Computed values

Within PET-MAD-S 1.6 (machine-learned potential), the orthorhombic SrPb(010) surface in Cmcm, no. 63 (12.2 Å film) is found to have a specific surface energy of 0.34 J/m².

Within GGA-PBE, the trigonal Li₂HfN₂(10-11) surface in P-3m1, no. 164 (10.0 Å film) is found to have a specific surface energy of 2.18 J/m².

Within CHGNet 0.3.0 (machine-learned potential), the hcp Al(10-10) surface in P6₃/mmc, no. 194 (4.9 Å film) is found to have a specific surface energy of 0.46 J/m². When Al (Fm-3m) is measured, the mean surface energy is 1.14 J/m² (at 23-32% of melting temperature, possibly oxidized surface, void annealing).

The (001) surface of bct Sn in I4/mmm (10.5 Å film) was studied in PBE+SOC (remark: doubtful: it includes the strain energy of another functional's geometry), where its specific surface energy equals 0.45 J/m². Measurements on Sn (I41/amd) find a mean surface energy of 0.68 J/m² (solid at melting point).

the face-centered cubic Au(311) surface (8.6 Å film) was studied in EAM (force field), where its specific surface energy equals 1.51 J/m². In experiments on Au (fcc, Fm-3m), the mean surface energy is 1.4 J/m².

The (100) surface of FeAs2 in Pnnm (10.5 Å film) was studied in DFT-LDA (remark: doubtful: it includes the strain energy of another functional's geometry), where its specific surface energy equals 2.47 J/m².

Within RPBE, the antifluorite Be₂B(111) surface (13.2 Å film) (remark: doubtful: it includes the strain energy of another functional's geometry) is found to have a specific surface energy of 2.22 J/m².

the tetragonal Ti₂Ag(001) surface in I4/mmm, no. 139 (6.0 Å film) was studied in GGA-PBE, where its specific surface energy equals 2.73 J/m².

the tetragonal RbKBrI(110) surface in P4/mmm, no. 123 (10.6 Å film) was studied in PBE+D3(BJ), where its specific surface energy equals 0.18 J/m².

Within SevenNet-0 (machine-learned potential), the monoclinic La₂ScInO₆(010) surface in P2₁/c, no. 14 (11.5 Å film) is found to have a specific surface energy of 1.00 J/m².

the ilmenite NaNbO₃(10-11) surface (13.4 Å film) was studied in GGA-PBE, where its specific surface energy equals 0.57 J/m².

The (010) surface of InS in Pnnm (10.7 Å film) was studied in r²SCAN (remark: doubtful: it includes the strain energy of another functional's geometry), where its specific surface energy equals 0.93 J/m².